{"compound": "gallium monoarsenide", "space_group": "F-43m", "system": "scandium at a substitutional gallium site at the extrinsic stacking fault on the (111) plane, defect charge of 0", "method": "PBEsol on rescaled r²SCAN geometries (VASP)", "remark": "not checked against measurements", "segregation energy at the site closest to the fault plane (negative = bound) [eV]": -0.070}
{"compound": "polar Pca2₁ phase of ZrO2 with 12.5 cat.% In and 12.5 cat.% Nb", "system": "no applied stress, one SQS realization with cell contents Zr24In4Nb4O64", "method": "LDA", "tr(ε^S)/3 (static, relative)": 25.8, "ε_11^S (static, a = long axis)": 22.5, "strain-clamped static dielectric constant ε_bb": 28.0, "polar-axis (c) static dielectric constant, strain-clamped": 26.9}
{"compound": "anatase TiO2", "space_group": "I41/amd", "system": "vanadium (V, which isn't a vacancy) on Ti's site, in the growth that favours it most, with chemical potentials relative to the elements of -4.04 eV for V and -6.14 eV for Ti", "method": "r²SCAN with HSE06 band edges", "remark": "not checked against measurements", "formation energy (charge +1, Fermi level at VBM) [eV]": -2.20, "formation energy (charge 0, Fermi level at VBM) [eV]": 0.30, "formation energy (charge -1, Fermi level at VBM) [eV]": 3.29, "ΔH_f (E_F = E_VBM + E_g/2) [eV]": -0.39}
{"compound": "amorphous InGaZnO4", "system": "O atom (neighbours Ga at 1.94 Å (which has 5 O), In at 2.28 Å (6 O), In at 2.33 Å (5 O), Zn at 2.34 Å (5 O), In at 2.43 Å (6 O)), defect-free, quenched sample 6", "method": "r²SCAN", "remark": "not checked against measurements; a learned potential made the glass", "initial-state O 1s core-level shift (CLS) from the mean O binding energy in the defect-free film [eV]": 0.09}
{"compound": "wurtzite gallium mononitride", "space_group": "P6_3mc", "system": "Rh_Ga, most stable geometry for each charge state", "method": "HSE06", "remark": "not checked against measurements", "algebraically smallest eigenvalue of P_ij, the elastic dipole tensor, in the -1 charge state with E_F at the valence-band edge (positive if the crystal expands) [eV]": 6.8, "intermediate principal component of the defect elastic dipole in charge state -1, Fermi energy at the valence-band maximum, positive for a defect that expands the host [eV]": 6.8, "highest principal component of the elastic dipole tensor, P_max (charge state -1, Fermi level at the valence band maximum, positive for expansion of the host) [eV]": 9.6}
{"compound": "gaseous MoO2Cl2⁺", "system": "doublet, cation of: dichlorodioxomolybdenum", "method": "ωB97X-D3(BJ)", "q_Hirshfeld(Mo) [e]": 1.02, "Hirshfeld q_min(O) [e]": -0.12, "most positive oxygen Hirshfeld atomic charge [e]": -0.03, "Hirshfeld charge per Cl atom [e]": 0.06, "net Hirshfeld spin population at the Mo site": -0.12, "lowest Hirshfeld spin population (N_α − N_β) on one O atom": 0.25}
{"compound": "Al(111) + 14.5 S/nm² (adsorbed on the bare surface)", "system": "0.83 nm² supercell", "method": "r²SCAN+rVV10", "remark": "a rebuilt layer, which a real surface needn't reach", "average Bader charge before modification on lifted surface Al bonded to 4 added S [e]": 0.01, "mean Bader charge after the modification, lifted surface Al bonded to 4 S of the added atoms [e]": 2.34}
{"compound": "aqueous complexation reaction [RuO(H2O)5]2+ + HF = [RuF(OH)(H2O)4]2+ + H2O", "method": "ωB97M-V/SMD//B3LYP-D4 with 12 explicit outer waters", "remark": "not checked against measurements, and ωB97M-V/SMD's mean absolute error on binding constants is 1.8 log units", "decadic logarithm of K_eq at 25 °C": -1.2, "standard molar Gibbs energy of reaction at 25 °C [kJ/mol]": 6.7}